First-principles data

Task: estimate the HSE06 ΔSCF on r2SCAN+rVV10 geometries result for a surface Al atom (bonded to F and 4 O, and to O of the adsorbate; 1.7 Å below the adsorbate-free surface's top heavy atom) beside intact adsorbed iPrOH on amorphous Al2O3 with 7.2 F per nm² (coverage 0.90 per nm²) (remark: its lab check passed, but had no case like this; one small patch, and a learned potential made the glass; the surface is metastable, as it has a lower form).
Answer: XPS chemical shift of Al 2p3/2 from the substrate component 0.64 eV